1. NaBS2O8 in P2/c, B vacancy: r²SCAN with HSE06 band edges (remark: further charges may be stable) (+1/0) charge transition level above the VBM 1.13 eV, (+1/0) charge transition level below the CBM 7.12 eV, (-2/-3) charge transition level above the VBM 4.99 eV, (-2/-3) charge transition level below the CBM 3.26 eV
2. ordered Mg0.5Hg0.25Zn0.25S in I-42m, Sm-on-Hg substitution (SmHg), growth conditions giving the lowest defect formation energy: r²SCAN with HSE06 band edges E_f(q = +1, EF = E_VBM) -0.37 eV, E_f(q = 0, EF = E_VBM) 2.39 eV, E_f(q = -1, EF = E_VBM) 5.27 eV
3. LaCa2SrTe4 in P2/m, (111)-oriented surface, terminated by LaCa2SrTe4 over LaCa2SrTe4: r²SCAN+rVV10 work function Φ 2.65 eV
4. GaNb5 in Cmmm, (010)-oriented surface, terminated by NbGa over Nb: r²SCAN work function Φ 4.28 eV
5. ordered AgCd0.5Zn1.5GaS4 in P1, self-localized hole: r²SCAN (remark: no self-trapped carrier was found) stabilisation energy of the self-trapped state 0.00 eV
6. NiV2O6 in C2/c, (110) surface, ending in O (out of VO2) over VO (out of VO2) and O, from the bulk band edges: r²SCAN+U ionization energy 8.83 eV
7. BiB2O4F in P3_2, Pb-on-Bi substitution (PbBi): HSE06 (remark: further charges may be stable) (+1/-1) charge transition level above the VBM 1.30 eV, (+1/-1) charge transition level below the CBM 4.65 eV
8. Ho3Ag4Sn4 in Immm, (001) surface, ending in half a plane of Ho over 2 Ag and, on the other side, ending in half a plane of Ho over HoSn2: r²SCAN average surface energy of the two slab faces 1.13 J/m^2, mean surface stress (fxx + fyy)/2 (tension positive) 0.6 N/m
9. spinel Co2CuS4, (100)-oriented surface, terminated by half a layer of Cu over 2 S: r²SCAN surface energy γ 0.88 J/m^2
10. MnZrSi2 in Immm, (001)-oriented surface, terminated by Si over Si and 4 Mn and, on the other side, terminated by ZrSi2 over 2 Zr: r²SCAN average surface energy of the two slab faces 1.98 J/m^2, mean surface stress (fxx + fyy)/2 (tension positive) 1.0 N/m
11. CuAuSe4 in P21/m, (100) surface, ending in Cu over Se: r²SCAN displacement of surface copper atoms away from the middle of the slab -0.68 Å
12. calcium ferrite-type Sc2SrO4, vacant Sr site (VSr): r²SCAN with HSE06 band edges (-1/-2) charge transition level above the VBM 1.05 eV, (-1/-2) charge transition level below the CBM 4.10 eV
13. B19 RhMo, (001)-oriented surface, terminated by Rh over Mo: r²SCAN surface energy γ 2.33 J/m^2
14. BeAg2SiSe4 in I-4, vacant Ag site (VAg), on the 2c site with fractional coordinates (0, 0.5, 0.25): DD-RSH-CAM (0/-1) charge transition level above the VBM 0.09 eV, (0/-1) charge transition level below the CBM 2.81 eV
15. TiZnF6 in R-3, Al-on-Ti substitution (AlTi): r²SCAN with HSE06 band edges (remark: further charges may be stable) 0–0 transition energy for electron capture starting from charge state 0 4.23 eV, E_rel (e⁻ capture at q = 0) 2.57 eV, mean phonon energy Eph for capture of an electron by the 0 charge state 51 meV, lower bound on the Huang–Rhys factor S for electron capture in charge state 0 50.1, classical barrier for nonradiative electron capture in the 0 charge state 0.27 eV, emission maximum assuming radiative electron capture by a center of charge 0 1.66 eV
16. Rb2SiAs2 in Ibam, (110) surface, ending in Rb over As, from the bulk band edges: HSE06 (remark: The ionisation energy lies outside the usual range, so it may be wrong) conduction band minimum below the vacuum level 0.18 eV
17. La4MnOS6 in P63mc, (11-20) surface, ending in S over LaS and La2MnOS2: r²SCAN surface energy γ 0.75 J/m^2
18. ordered Hf0.5Zr0.5O2 in Pc, complex of a Ta-on-Hf substitution and a Sr-on-Hf substitution (TaHf–SrHf), atomically ordered alloy: PBE0 (remark: the host may rearrange around Sr_Hf–Ta_Hf(+1)) binding energy Eb for Sr_Hf× + Ta_Hf• → (Sr_Hf–Ta_Hf)• (energy released on pairing) 0.26 eV
19. Cu2Zn0.875Mg0.125SiS4 in Pmn2_1, substitutionally disordered alloy: HSE06 energy gap Eg from the VBM to the CB valley at k ≈ (0, 0, 0.4) 3.04 eV, energy gap Eg from the VBM to the CB valley at k ≈ (0, 0, 0.22) 3.06 eV
20. Rb2(OH)Br in P21/m, interstitial Br, in the growth that favours it most: r²SCAN+rVV10 with HSE06 band edges E_f(q = +1, EF = E_VBM) 1.65 eV, E_f(q = 0, EF = E_VBM) 3.34 eV, E_f(q = -1, EF = E_VBM) 5.18 eV
21. CrHo3B7 in Cmcm, (010)-oriented surface, terminated by 2 B over Ho and, on the other side, terminated by 2 B over 2 Ho: r²SCAN average surface energy of the two slab faces 2.04 J/m^2, mean surface stress (fxx + fyy)/2 (tension positive) 3.2 N/m
22. NiWP in P-62m, (0001)-oriented surface, terminated by Ni3P2 over W3P: r²SCAN work function Φ 4.87 eV
23. Y2O3, F migration by the vacancy mechanism, bixbyite, on O's site, paired with a vacancy of O, charge +1: RPA+ on HSE06's orbitals (remark: this method missed its lab check) migration energy for three-dimensional diffusion 2.16 eV
24. rhombohedral AlLaO3, complex of a vacant O site and a N-on-O substitution (VO–NO): HSE06 binding energy Eb for neutral defects (energy released on pairing) 2.34 eV
25. K2MnS2 in Ibam, (110) surface, ending in K over S, from the bulk band edges: r²SCAN+rVV10 conduction band minimum below the vacuum level -0.35 eV
26. fluorite-type Al2Au, (111)-oriented surface, terminated by Al over Au: r²SCAN displacement of surface aluminum atoms away from the middle of the slab -0.14 Å
27. ordered Sr0.75Ca0.25CuO2 in Pmmm, (010)-oriented surface, terminated by half a layer of Cu4O4 over Sr3CaO4, from the bulk band edges: r²SCAN conduction band minimum below the vacuum level 5.07 eV
28. w-AlN, complex of a Mg-on-Al substitution and a C-on-N substitution (MgAl–CN): HSE06 metastable (+3/+2) charge transition level above the VBM 0.72 eV, metastable (+3/+2) charge transition level below the CBM 4.88 eV, metastable (+2/+1) charge transition level above the VBM 1.19 eV, metastable (+2/+1) charge transition level below the CBM 4.41 eV, metastable (+1/0) charge transition level above the VBM 0.49 eV, metastable (+1/0) charge transition level below the CBM 5.11 eV
29. BaGe2O5 in Cmce, Ge vacancy, site 8f at 0 -0.0 0.36: r²SCAN with HSE06 band edges unpaired electron count at charge -4 0.00
30. HoCuPb in P63mc, (0001) surface, ending in Cu over Pb: r²SCAN work function Φ 4.78 eV
31. ThK2SeS2 in C2/m, vacant Se site (VSe): r²SCAN+rVV10 with HSE06 band edges (remark: further charges may be stable) emission FWHM at 300 K for hole capture in charge state +1 0.47 eV
32. Ga2MgSiN4 in I-42m, (101)-oriented surface, terminated by half a layer of Mg over N: r²SCAN surface energy γ 2.64 J/m^2